Relaxed structures from a DFT study of interstitial Li at the Si core of the basal 30° Shockley partial in SiC (P63mc)

They can include metastable forms and reference structures, such as a clean host or a free molecule. Learned potentials proposed many of the starting structures, and made any amorphous part.

The defect in the dipole's cell (C448LiSi448, charge +2, net moment 1 μB), relaxed in r2SCAN:
897
Lattice="19.1785 -20.1684 -0.681 18.2296 20.1684 0.7312 0 0 12.3107" pbc="T T T"
C 20.713 -0.313 0.016
Si 11.869 0.265 0.047
Si 17.145 0.311 0.033
Si 20.811 -2.202 0.132
C 15.398 -0.33 0.088
C 17.27 -17.958 0.19
Si 20.837 -17.333 0.194
C 20.887 -15.443 0.247
C 20.896 -5.356 0.24
Si 19.102 -4.731 0.228
C 19.052 -2.835 0.158
C 24.436 -2.801 0.185
Si 15.491 -2.219 0.194
Si 26.213 -2.165 0.194
C 15.553 -15.435 0.285
Si 19.116 -14.809 0.258
C 19.141 -12.914 0.29
C 24.501 -12.929 0.312
Si 15.588 -12.285 0.325
Si 20.926 -12.292 0.29
C 15.593 -10.403 0.325
C 20.932 -10.4 0.301
Si 17.37 -9.772 0.301
Si 22.713 -9.769 0.321
C 17.362 -7.879 0.284
C 22.705 -7.865 0.314
Si 15.582 -7.26 0.299
Si 20.916 -7.249 0.282
C 15.563 -5.375 0.272
Si 13.781 -4.755 0.312
Si 24.471 -4.709 0.274
C 13.743 -2.862 0.276
Si 10.25 -2.317 0.337
C 13.806 -12.903 0.365
C 10.257 -10.388 0.429
C 26.288 -10.407 0.382
Si 12.037 -9.77 0.376
Si 28.071 -9.777 0.448
C 12.033 -7.891 0.357
Si 10.253 -7.282 0.418
Si 26.283 -7.228 0.386
C 10.25 -5.412 0.422
C 26.279 -5.311 0.351
C 28.067 -7.861 0.474
Si 8.479 -4.783 0.496
Si 29.898 -4.713 0.536
C 8.487 -2.906 0.535
C 31.673 -5.352 0.593
C 29.934 -2.804 0.596
Si 4.999 -2.221 0.649
Si 8.667 0.247 0.591
C 3.219 -2.845 0.664
Si 31.756 -2.199 0.684
C 5.072 -0.328 0.747
C 31.867 -0.3 0.83
Si 3.325 0.312 0.775
Si 35.424 0.321 0.835
Si 30.149 0.358 0.894
C 3.424 2.202 0.872
Si 7.051 2.785 0.937
C 8.848 2.114 0.989
C 30.204 2.243 1.025
Si 33.747 2.849 0.96
C 7.09 4.684 0.995
Si 5.304 5.335 0.963
Si 7.112 7.854 1.039
Si 28.497 2.985 1.143
Si 10.698 5.293 1.121
Si 32.023 5.381 1.07
C 10.691 7.21 1.123
C 28.488 4.826 1.165
Si 26.707 5.431 1.245
C 26.709 7.3 1.235
Si 12.473 7.849 1.205
Si 28.488 7.913 1.175
C 12.465 9.751 1.214
Si 24.925 10.404 1.229
C 24.929 12.282 1.224
Si 12.475 12.915 1.245
C 24.995 2.257 1.325
C 12.499 4.683 1.258
C 23.182 4.755 1.326
Si 16.076 5.349 1.328
Si 21.399 5.377 1.345
C 16.054 7.245 1.284
C 21.384 7.266 1.311
Si 17.827 7.876 1.305
Si 23.152 7.902 1.286
C 17.819 9.765 1.292
C 23.15 9.778 1.267
Si 14.25 10.386 1.26
Si 19.596 10.4 1.293
C 14.254 12.289 1.28
C 19.604 12.292 1.299
Si 17.829 12.914 1.307
Si 23.158 12.911 1.27
C 17.853 14.804 1.337
C 23.174 14.792 1.3
Si 16.084 15.435 1.336
Si 21.411 15.431 1.336
Si 25.059 0.372 1.448
C 14.343 2.189 1.423
C 19.708 2.215 1.432
Si 12.524 2.784 1.354
Si 17.915 2.838 1.429
Si 23.21 2.874 1.378
C 17.867 4.725 1.36
C 16.132 17.332 1.396
Si 17.925 17.962 1.414
C 23.351 -0.302 1.538
Si 19.804 0.321 1.539
C 18 19.858 1.493
C 18.062 -0.323 1.577
Si 14.452 0.298 1.601
C 19.93 -17.96 1.718
Si 18.17 -17.328 1.737
C 16.395 -2.847 1.733
C 21.724 -2.826 1.692
Si 18.148 -2.211 1.687
Si 23.482 -2.192 1.679
C 12.665 -0.352 1.695
C 18.215 -15.44 1.792
Si 16.45 -14.803 1.823
Si 21.794 -14.817 1.796
C 21.818 -12.918 1.827
Si 18.253 -12.29 1.834
Si 23.607 -12.298 1.849
C 18.26 -10.402 1.839
Si 20.039 -9.77 1.837
C 14.695 -7.88 1.847
C 20.031 -7.873 1.823
Si 18.247 -7.254 1.816
C 18.226 -5.365 1.78
C 23.578 -5.342 1.813
Si 16.44 -4.739 1.793
Si 21.775 -4.726 1.773
C 27.198 -2.752 1.798
Si 12.828 -2.234 1.808
C 16.471 -12.913 1.854
Si 12.926 -12.27 1.914
C 12.928 -10.397 1.907
C 23.609 -10.399 1.867
Si 14.703 -9.769 1.867
Si 25.393 -9.769 1.912
C 25.387 -7.853 1.917
Si 12.913 -7.264 1.883
Si 23.594 -7.243 1.857
C 12.895 -5.379 1.867
Si 11.114 -4.756 1.944
Si 27.19 -4.691 1.892
Si 9.364 -9.769 1.976
C 9.362 -7.897 1.962
Si 7.589 -7.273 2.022
Si 28.968 -7.239 2.03
C 7.598 -5.399 2.045
C 28.976 -5.325 2.045
C 11.068 -2.831 1.951
Si 5.838 -4.748 2.105
Si 7.665 -2.258 2.117
Si 29.036 -2.188 2.126
Si 32.586 -4.729 2.154
C 5.876 -2.856 2.163
C 32.631 -2.827 2.22
Si 2.349 -2.209 2.214
C 7.826 -0.367 2.195
Si 34.436 -2.204 2.261
C 2.418 -0.314 2.292
Si 0.668 0.318 2.314
Si 6.026 0.287 2.276
C 29.208 -0.291 2.416
C 34.513 -0.307 2.361
Si 32.763 0.333 2.394
Si 27.6 0.581 2.391
C 6.125 2.174 2.443
Si 4.345 2.818 2.428
C 32.843 2.219 2.494
C 4.394 4.712 2.486
Si 9.781 2.725 2.619
Si 31.102 2.871 2.565
C 9.792 4.644 2.624
C 31.124 4.751 2.615
Si 8.001 5.306 2.558
C 8.008 7.219 2.583
C 27.604 2.37 2.699
Si 29.373 5.426 2.696
C 29.376 7.296 2.704
Si 9.793 7.844 2.651
C 9.788 9.752 2.678
Si 11.571 10.385 2.744
Si 25.832 2.941 2.832
C 25.825 4.798 2.803
Si 13.395 5.327 2.799
Si 24.047 5.408 2.849
C 13.376 7.229 2.76
C 24.043 7.285 2.823
Si 15.155 7.864 2.81
Si 20.492 7.887 2.847
Si 25.816 7.912 2.78
C 15.145 9.758 2.806
C 20.486 9.771 2.83
C 25.815 9.78 2.76
Si 16.926 10.393 2.829
Si 22.261 10.406 2.81
C 11.571 12.297 2.769
C 16.932 12.29 2.841
C 22.268 12.292 2.811
Si 15.155 12.911 2.828
Si 20.496 12.915 2.839
C 11.608 2.135 2.896
C 22.358 2.23 2.937
C 15.193 4.713 2.868
C 20.528 4.736 2.897
Si 18.743 5.362 2.892
C 18.722 7.255 2.851
C 15.178 14.806 2.859
C 20.516 14.802 2.869
Si 18.751 15.435 2.886
C 18.794 17.329 2.943
C 26.056 -0.268 3.015
C 17.04 2.205 2.978
Si 15.239 2.823 2.951
Si 20.571 2.851 2.957
C 15.406 -0.335 3.133
C 20.703 -0.314 3.097
Si 17.149 0.31 3.091
Si 22.438 0.338 3.054
C 19.051 -2.835 3.24
Si 20.809 -2.202 3.214
Si 26.169 -2.212 3.22
C 17.268 -17.957 3.266
Si 20.838 -17.334 3.269
C 20.888 -15.443 3.325
Si 19.116 -14.809 3.336
C 15.564 -5.376 3.346
C 20.895 -5.355 3.321
Si 19.101 -4.731 3.308
C 13.744 -2.867 3.333
C 24.414 -2.809 3.254
Si 15.491 -2.223 3.259
Si 11.793 0.254 3.296
C 15.552 -15.434 3.361
C 13.806 -12.903 3.442
C 19.141 -12.914 3.367
C 24.5 -12.925 3.39
Si 15.587 -12.285 3.401
Si 20.926 -12.292 3.367
C 15.592 -10.403 3.399
C 20.932 -10.4 3.379
Si 17.37 -9.772 3.378
Si 22.713 -9.769 3.4
C 12.034 -7.891 3.434
C 17.362 -7.88 3.36
C 22.705 -7.865 3.394
Si 15.582 -7.26 3.376
Si 20.916 -7.249 3.361
C 26.279 -5.304 3.43
Si 13.783 -4.757 3.384
Si 24.464 -4.718 3.352
C 10.257 -10.387 3.506
C 26.288 -10.406 3.46
Si 12.037 -9.77 3.452
Si 28.071 -9.777 3.526
Si 10.253 -7.283 3.486
Si 26.284 -7.227 3.466
C 10.248 -5.415 3.492
C 28.067 -7.858 3.551
Si 8.476 -4.789 3.584
Si 29.899 -4.716 3.616
C 8.475 -2.916 3.646
Si 10.229 -2.316 3.598
C 31.673 -5.353 3.67
C 3.22 -2.844 3.736
C 29.938 -2.804 3.68
Si 5 -2.221 3.719
Si 31.757 -2.194 3.763
C 5.082 -0.327 3.791
Si 3.329 0.311 3.832
Si 8.594 0.262 3.841
C 31.836 -0.295 3.917
Si 35.423 0.322 3.911
C 3.427 2.201 3.946
Si 30.098 0.373 4.002
Si 7.037 2.801 4.022
Si 33.745 2.849 4.036
Si 5.3 5.34 4.041
C 8.813 2.138 4.085
C 30.197 2.245 4.107
C 7.082 4.694 4.074
Si 32.023 5.38 4.147
Si 7.112 7.855 4.117
C 10.219 -0.506 4.16
Si 28.478 2.943 4.238
C 28.481 4.804 4.244
Si 10.7 5.294 4.196
C 10.691 7.21 4.199
C 12.504 4.687 4.33
Si 26.708 5.428 4.324
C 26.709 7.299 4.312
Si 12.474 7.848 4.282
Si 28.487 7.915 4.252
C 12.466 9.751 4.292
C 23.15 9.779 4.344
Si 14.25 10.386 4.338
Si 24.926 10.405 4.306
C 24.929 12.284 4.3
Si 12.475 12.914 4.323
Si 23.159 12.912 4.345
C 24.998 2.27 4.398
Si 12.537 2.795 4.426
C 17.866 4.724 4.439
C 23.181 4.758 4.404
Si 16.075 5.347 4.407
Si 21.399 5.378 4.423
C 16.053 7.244 4.361
C 21.384 7.267 4.389
Si 17.827 7.876 4.383
Si 23.151 7.903 4.364
C 17.818 9.765 4.37
Si 19.596 10.4 4.371
C 14.254 12.289 4.358
C 19.604 12.292 4.377
Si 17.829 12.913 4.385
C 17.853 14.804 4.415
C 23.174 14.793 4.373
Si 16.084 15.435 4.413
Si 21.411 15.432 4.411
Li 27.381 -0.727 4.495
Si 25.074 0.394 4.522
C 14.359 2.191 4.496
C 19.706 2.215 4.511
Si 17.913 2.836 4.508
Si 23.213 2.877 4.454
C 16.131 17.332 4.473
Si 17.925 17.963 4.492
C 23.361 -0.294 4.599
Si 19.795 0.321 4.619
C 17.999 19.858 4.571
C 18.044 -0.321 4.658
Si 14.537 0.297 4.664
C 19.933 -17.961 4.795
Si 18.171 -17.329 4.814
C 16.384 -2.843 4.812
C 21.732 -2.823 4.772
Si 18.141 -2.21 4.766
Si 23.493 -2.183 4.768
C 12.849 -0.367 4.752
C 18.215 -15.44 4.869
Si 16.449 -14.803 4.901
Si 21.791 -14.813 4.874
C 16.47 -12.912 4.932
C 21.817 -12.915 4.905
Si 18.253 -12.29 4.911
Si 23.606 -12.298 4.928
C 18.259 -10.402 4.917
C 23.61 -10.398 4.946
Si 14.708 -9.775 4.944
Si 20.038 -9.77 4.915
C 14.706 -7.893 4.924
C 20.029 -7.873 4.901
Si 18.245 -7.254 4.894
Si 23.595 -7.241 4.937
C 12.928 -5.418 4.944
C 18.222 -5.365 4.858
C 23.58 -5.34 4.894
Si 16.435 -4.738 4.871
Si 21.778 -4.723 4.852
C 27.195 -2.731 4.89
Si 12.874 -2.261 4.882
Si 12.926 -12.269 4.991
C 12.929 -10.395 4.984
Si 25.393 -9.768 4.99
C 9.365 -7.889 5.041
C 25.388 -7.851 4.996
Si 12.93 -7.284 4.961
Si 11.154 -4.836 5.018
Si 27.19 -4.679 4.977
C 11.168 -3.008 5.02
Si 9.366 -9.765 5.054
Si 7.588 -7.274 5.102
Si 28.967 -7.237 5.109
C 7.59 -5.404 5.125
C 28.975 -5.32 5.125
Si 5.829 -4.755 5.183
Si 32.587 -4.73 5.232
C 5.843 -2.869 5.242
Si 7.602 -2.251 5.199
Si 29.08 -2.207 5.244
C 32.634 -2.828 5.296
Si 2.356 -2.209 5.291
Si 34.438 -2.204 5.337
C 7.615 -0.358 5.295
C 2.436 -0.314 5.367
C 34.517 -0.307 5.432
Si 0.676 0.317 5.39
Si 5.929 0.303 5.367
C 29.131 -0.264 5.511
Si 32.771 0.334 5.464
C 6.101 2.188 5.524
Si 4.334 2.83 5.508
C 32.843 2.221 5.569
Si 31.101 2.873 5.642
C 4.388 4.72 5.564
Si 8.003 5.307 5.635
Si 9.8 2.738 5.686
C 9.798 4.651 5.701
C 31.124 4.753 5.691
C 8.009 7.22 5.661
Si 9.794 7.843 5.729
C 27.593 2.403 5.796
Si 29.374 5.431 5.766
C 13.375 7.227 5.838
C 29.376 7.3 5.778
C 9.788 9.753 5.755
C 25.816 9.783 5.837
Si 11.571 10.386 5.821
C 11.57 12.298 5.847
C 10.245 -0.515 5.899
Si 25.831 2.949 5.912
C 15.191 4.712 5.949
C 25.82 4.807 5.883
Si 13.393 5.324 5.88
Si 24.046 5.411 5.927
C 18.722 7.255 5.928
C 24.041 7.289 5.901
Si 15.154 7.863 5.888
Si 20.492 7.887 5.925
Si 25.815 7.913 5.857
C 15.144 9.757 5.883
C 20.487 9.771 5.908
Si 16.926 10.392 5.906
Si 22.262 10.406 5.888
C 16.932 12.29 5.919
C 22.269 12.293 5.889
Si 15.155 12.911 5.906
Si 20.496 12.916 5.916
C 15.179 14.806 5.936
C 20.518 14.803 5.946
C 11.639 2.154 5.956
C 22.363 2.23 6.014
Si 15.235 2.822 6.032
Si 20.575 2.85 6.035
C 20.53 4.736 5.974
Si 18.744 5.362 5.969
Si 18.752 15.436 5.963
C 18.797 17.331 6.02
C 25.988 -0.273 6.053
Si 22.45 0.338 6.127
C 17.038 2.205 6.06
C 15.398 -0.33 6.244
C 20.711 -0.313 6.172
Si 11.869 0.265 6.202
Si 17.146 0.311 6.189
C 17.268 -17.958 6.343
Si 20.836 -17.333 6.348
C 19.053 -2.835 6.315
C 24.434 -2.8 6.34
Si 15.491 -2.219 6.35
Si 20.813 -2.202 6.292
Si 27.603 0.635 6.259
C 15.551 -15.434 6.439
C 20.887 -15.443 6.403
Si 19.115 -14.809 6.414
C 19.14 -12.914 6.445
Si 20.926 -12.292 6.446
C 17.362 -7.879 6.439
Si 20.916 -7.248 6.439
C 15.563 -5.375 6.427
C 20.896 -5.355 6.398
Si 19.102 -4.731 6.385
Si 24.471 -4.706 6.432
C 13.743 -2.862 6.432
Si 26.205 -2.161 6.377
C 13.805 -12.902 6.52
C 24.502 -12.928 6.468
Si 15.587 -12.285 6.48
C 15.592 -10.403 6.48
C 20.932 -10.399 6.457
C 26.288 -10.406 6.538
Si 12.038 -9.77 6.532
Si 17.37 -9.772 6.457
Si 22.713 -9.768 6.478
C 12.034 -7.891 6.512
C 22.705 -7.864 6.472
Si 15.582 -7.26 6.454
Si 26.285 -7.222 6.544
C 26.282 -5.299 6.51
Si 13.781 -4.755 6.467
Si 10.25 -2.317 6.492
C 10.258 -10.388 6.584
Si 28.071 -9.776 6.604
C 28.067 -7.858 6.629
Si 10.253 -7.282 6.573
C 10.25 -5.412 6.577
C 31.677 -5.355 6.749
Si 8.479 -4.783 6.651
Si 29.904 -4.72 6.701
C 8.487 -2.906 6.691
Si 8.667 0.247 6.747
C 3.219 -2.845 6.819
C 29.955 -2.814 6.773
Si 4.999 -2.221 6.804
Si 31.771 -2.197 6.845
C 5.072 -0.328 6.902
Si 3.325 0.312 6.93
C 31.874 -0.299 6.984
Si 35.422 0.322 6.987
C 3.424 2.202 7.027
Si 30.151 0.351 7.071
C 8.848 2.114 7.144
Si 7.051 2.785 7.092
Si 33.744 2.849 7.113
Si 5.304 5.335 7.118
C 30.199 2.245 7.182
C 7.09 4.684 7.15
Si 32.021 5.381 7.225
Si 7.112 7.855 7.194
Si 28.492 3.003 7.316
C 28.492 4.843 7.326
Si 10.698 5.294 7.277
C 10.691 7.21 7.278
Si 28.488 7.913 7.33
C 12.499 4.683 7.414
Si 26.708 5.435 7.401
C 16.054 7.245 7.439
C 26.708 7.303 7.39
Si 12.473 7.849 7.36
Si 23.151 7.903 7.442
C 12.466 9.752 7.37
C 17.819 9.765 7.448
C 23.15 9.778 7.423
Si 14.25 10.385 7.416
Si 19.597 10.4 7.448
Si 24.926 10.404 7.385
C 14.255 12.288 7.435
C 24.929 12.282 7.379
Si 12.477 12.913 7.401
Si 23.158 12.911 7.425
C 25.005 2.254 7.48
Si 12.524 2.785 7.51
Si 23.22 2.871 7.534
C 17.867 4.725 7.516
C 23.184 4.754 7.482
Si 16.077 5.349 7.484
Si 21.401 5.376 7.501
C 21.385 7.265 7.467
Si 17.828 7.876 7.46
C 19.604 12.292 7.455
Si 17.829 12.914 7.462
C 17.853 14.804 7.493
C 23.174 14.792 7.456
Si 16.084 15.435 7.491
Si 21.411 15.432 7.491
Si 25.077 0.36 7.608
C 14.343 2.189 7.579
C 19.71 2.215 7.588
Si 17.916 2.838 7.585
C 16.131 17.333 7.55
Si 17.925 17.963 7.569
C 17.999 19.858 7.646
C 18.064 -0.322 7.734
C 23.356 -0.298 7.688
Si 19.807 0.322 7.696
Si 18.149 -2.211 7.843
Si 23.497 -2.187 7.848
Si 14.452 0.298 7.757
C 19.93 -17.96 7.873
Si 18.169 -17.328 7.891
C 18.214 -15.44 7.947
C 18.226 -5.365 7.936
Si 16.44 -4.739 7.948
Si 21.779 -4.722 7.93
C 16.395 -2.846 7.888
C 21.733 -2.823 7.851
C 12.665 -0.352 7.85
Si 16.45 -14.803 7.978
Si 21.793 -14.817 7.951
C 16.47 -12.913 8.009
C 21.819 -12.917 7.982
Si 18.253 -12.29 7.989
Si 23.607 -12.298 8.004
C 18.26 -10.402 7.994
C 23.61 -10.398 8.023
Si 14.704 -9.769 8.022
Si 20.038 -9.77 7.993
C 14.695 -7.88 8.002
C 20.03 -7.873 7.979
Si 12.914 -7.263 8.039
Si 18.247 -7.254 7.971
Si 23.596 -7.237 8.014
C 12.895 -5.378 8.023
C 23.583 -5.336 7.972
C 27.21 -2.724 7.973
Si 12.828 -2.234 7.963
Si 12.927 -12.268 8.07
C 12.928 -10.395 8.062
Si 9.364 -9.769 8.131
Si 25.393 -9.767 8.067
C 9.362 -7.897 8.118
C 25.388 -7.85 8.072
Si 11.114 -4.756 8.099
Si 27.193 -4.669 8.058
C 11.068 -2.831 8.106
Si 7.589 -7.273 8.178
Si 28.967 -7.237 8.187
C 7.598 -5.399 8.2
C 28.976 -5.324 8.204
Si 5.838 -4.748 8.26
Si 32.588 -4.73 8.312
C 5.875 -2.856 8.318
Si 7.665 -2.258 8.272
Si 29.054 -2.168 8.303
C 32.636 -2.828 8.38
Si 2.349 -2.209 8.369
Si 34.44 -2.204 8.418
C 7.826 -0.367 8.35
C 2.417 -0.314 8.446
Si 6.025 0.287 8.431
C 34.521 -0.307 8.515
Si 0.667 0.318 8.468
C 29.275 -0.295 8.609
Si 32.773 0.332 8.55
Si 27.644 0.563 8.576
C 6.125 2.174 8.599
C 32.847 2.219 8.648
Si 4.344 2.818 8.583
C 4.394 4.712 8.641
Si 31.105 2.87 8.721
Si 8.001 5.306 8.713
C 8.008 7.219 8.738
Si 9.781 2.725 8.774
C 9.792 4.644 8.78
C 31.126 4.753 8.77
Si 9.793 7.844 8.806
C 9.788 9.753 8.833
C 27.624 2.384 8.88
Si 29.377 5.434 8.854
C 13.376 7.229 8.915
C 29.377 7.302 8.862
Si 25.816 7.912 8.936
C 25.815 9.78 8.916
Si 11.571 10.386 8.899
C 11.57 12.297 8.925
Si 25.852 2.934 8.989
C 15.193 4.713 9.023
C 25.828 4.797 8.959
Si 13.395 5.327 8.955
Si 18.744 5.362 9.047
Si 24.051 5.405 9.004
C 18.722 7.255 9.006
C 24.043 7.285 8.979
Si 15.155 7.864 8.966
Si 20.492 7.887 9.003
C 15.145 9.757 8.961
C 20.486 9.771 8.986
Si 16.926 10.393 8.984
Si 22.261 10.405 8.966
C 16.933 12.29 8.997
C 22.268 12.291 8.967
Si 15.156 12.911 8.984
Si 20.496 12.915 8.994
C 15.18 14.806 9.015
C 20.516 14.802 9.024
Si 18.751 15.435 9.041
C 11.608 2.135 9.052
C 17.04 2.205 9.133
C 22.362 2.23 9.092
Si 15.239 2.823 9.107
Si 20.574 2.85 9.112
C 20.529 4.736 9.052
C 18.794 17.329 9.098
C 26.063 -0.248 9.171
Si 17.15 0.311 9.246
Si 22.452 0.339 9.209
C 15.406 -0.335 9.288
C 20.711 -0.312 9.255
C 17.27 -17.958 9.422
Si 20.837 -17.334 9.424
C 19.053 -2.834 9.395
C 24.451 -2.79 9.416
Si 15.491 -2.222 9.414
Si 20.814 -2.202 9.37
Si 26.234 -2.132 9.44
C 15.553 -15.434 9.517
C 20.887 -15.444 9.48
Si 19.116 -14.809 9.491
C 19.141 -12.915 9.523
C 24.5 -12.926 9.545
Si 20.926 -12.292 9.523
C 20.932 -10.4 9.534
Si 17.37 -9.772 9.534
C 17.362 -7.88 9.515
C 22.705 -7.864 9.548
Si 15.583 -7.26 9.531
Si 20.916 -7.248 9.516
C 15.564 -5.376 9.502
C 20.897 -5.355 9.476
Si 13.783 -4.757 9.54
Si 19.102 -4.731 9.463
Si 24.478 -4.699 9.508
C 13.744 -2.867 9.488
Si 11.792 0.254 9.451
C 13.807 -12.902 9.598
Si 15.588 -12.285 9.556
C 15.593 -10.403 9.555
C 26.288 -10.406 9.615
Si 12.038 -9.77 9.608
Si 22.713 -9.768 9.555
C 12.034 -7.891 9.589
Si 10.253 -7.283 9.641
Si 26.285 -7.223 9.621
C 10.248 -5.415 9.647
C 26.283 -5.304 9.586
C 10.257 -10.386 9.662
Si 28.071 -9.777 9.682
C 28.067 -7.86 9.707
Si 8.476 -4.789 9.74
C 31.674 -5.354 9.826
Si 29.899 -4.713 9.777
C 8.474 -2.916 9.801
C 29.939 -2.81 9.843
Si 10.229 -2.316 9.753
C 3.219 -2.844 9.891
Si 5 -2.221 9.874
Si 31.757 -2.194 9.925
C 5.081 -0.327 9.946
Si 3.329 0.311 9.988
Si 8.594 0.262 9.996
C 31.869 -0.296 10.081
Si 35.426 0.321 10.067
Si 30.134 0.359 10.143
C 3.427 2.201 10.102
C 8.812 2.138 10.24
Si 7.036 2.801 10.177
Si 33.747 2.849 10.191
C 7.082 4.694 10.229
Si 5.3 5.34 10.196
C 10.219 -0.506 10.315
C 30.213 2.242 10.265
Si 32.024 5.381 10.302
Si 7.112 7.855 10.272
Si 28.498 2.952 10.385
C 28.489 4.811 10.407
Si 10.7 5.294 10.351
C 10.691 7.21 10.354
Si 12.474 7.848 10.438
Si 28.488 7.916 10.409
C 12.466 9.751 10.447
C 12.504 4.687 10.485
Si 26.712 5.426 10.478
C 16.053 7.244 10.517
C 21.385 7.266 10.544
C 26.71 7.298 10.468
Si 17.827 7.876 10.538
Si 23.152 7.902 10.519
C 17.818 9.764 10.525
C 23.15 9.778 10.5
Si 14.25 10.386 10.493
Si 19.596 10.4 10.526
Si 24.926 10.405 10.462
C 14.254 12.289 10.513
C 19.604 12.292 10.533
C 24.929 12.284 10.456
Si 12.475 12.915 10.479
Si 17.829 12.913 10.541
Si 23.159 12.912 10.501
C 23.174 14.793 10.528
C 25.002 2.266 10.555
Si 12.537 2.795 10.581
Si 23.218 2.874 10.609
C 17.866 4.724 10.594
C 23.184 4.755 10.559
Si 16.075 5.347 10.562
Si 21.401 5.377 10.578
C 17.853 14.804 10.571
Si 16.085 15.435 10.569
Si 21.411 15.432 10.566
C 16.133 17.332 10.63
Si 17.926 17.962 10.648
Si 25.109 0.386 10.663
C 14.359 2.191 10.651
C 19.707 2.215 10.666
Si 17.913 2.836 10.663
C 18.001 19.858 10.727
C 18.046 -0.321 10.813
C 23.379 -0.292 10.762
Si 14.537 0.297 10.819
Si 19.797 0.321 10.774
C 21.737 -2.821 10.926
Si 18.141 -2.21 10.92
Si 23.504 -2.183 10.917
C 12.849 -0.367 10.907
C 19.933 -17.961 10.951
Si 18.171 -17.329 10.97
C 18.216 -15.441 11.025
Si 21.79 -14.813 11.029
Si 18.245 -7.254 11.049
C 18.222 -5.365 11.013
C 23.583 -5.337 11.046
Si 16.435 -4.738 11.026
Si 21.781 -4.722 11.006
C 16.384 -2.843 10.966
C 27.199 -2.736 11.048
Si 12.874 -2.261 11.037
Si 16.45 -14.803 11.056
C 16.47 -12.912 11.088
C 21.817 -12.915 11.06
Si 12.927 -12.268 11.148
Si 18.253 -12.29 11.067
Si 23.606 -12.299 11.083
C 12.929 -10.395 11.14
C 18.259 -10.402 11.072
C 23.609 -10.399 11.1
Si 14.709 -9.775 11.1
Si 20.038 -9.771 11.07
Si 25.393 -9.769 11.144
C 14.706 -7.893 11.08
C 20.029 -7.873 11.056
C 25.387 -7.853 11.149
Si 12.93 -7.284 11.116
Si 23.596 -7.239 11.09
C 12.928 -5.418 11.1
Si 27.189 -4.676 11.132
Si 9.365 -9.765 11.21
C 9.365 -7.889 11.196
Si 11.154 -4.836 11.173
C 11.168 -3.008 11.176
Si 7.588 -7.274 11.257
Si 28.967 -7.237 11.264
C 7.59 -5.404 11.281
C 28.974 -5.326 11.28
Si 5.829 -4.754 11.338
Si 32.587 -4.73 11.388
C 5.843 -2.869 11.397
Si 7.602 -2.251 11.354
Si 2.356 -2.209 11.447
Si 29.026 -2.171 11.364
C 32.635 -2.83 11.455
Si 34.439 -2.204 11.495
C 7.614 -0.358 11.45
C 2.436 -0.314 11.523
Si 0.676 0.317 11.546
Si 5.929 0.303 11.523
C 29.169 -0.271 11.642
C 34.525 -0.308 11.594
Si 32.782 0.332 11.621
C 6.101 2.188 11.679
C 32.851 2.22 11.727
Si 4.334 2.83 11.664
C 4.388 4.719 11.719
Si 9.8 2.738 11.842
Si 31.111 2.873 11.794
C 31.128 4.753 11.848
Si 8.003 5.307 11.79
C 8.009 7.22 11.816
C 27.597 2.365 11.94
C 9.798 4.651 11.857
Si 29.378 5.433 11.922
C 29.378 7.3 11.937
Si 9.794 7.843 11.884
C 9.788 9.752 11.91
C 25.825 4.797 12.038
Si 13.393 5.324 12.036
C 13.375 7.227 11.994
Si 15.154 7.863 12.044
Si 25.817 7.912 12.012
C 15.144 9.757 12.039
C 25.816 9.782 11.993
Si 11.571 10.386 11.977
Si 22.262 10.406 12.043
C 11.57 12.297 12.002
C 22.269 12.293 12.044
C 10.245 -0.515 12.055
Si 27.615 0.555 12.135
C 11.639 2.154 12.111
Si 25.83 2.939 12.065
C 15.191 4.712 12.104
C 20.529 4.736 12.129
Si 18.744 5.362 12.124
Si 24.048 5.407 12.082
C 18.722 7.255 12.084
C 24.043 7.285 12.056
Si 20.492 7.887 12.08
C 20.487 9.771 12.063
Si 16.926 10.392 12.062
C 16.932 12.29 12.074
Si 15.155 12.911 12.062
Si 20.496 12.916 12.072
C 15.179 14.805 12.092
C 20.518 14.802 12.102
Si 18.752 15.435 12.119
C 17.038 2.205 12.215
C 22.361 2.23 12.168
Si 15.235 2.822 12.187
Si 20.573 2.85 12.189
C 18.798 17.33 12.176
C 25.992 -0.28 12.252
Si 22.453 0.339 12.278
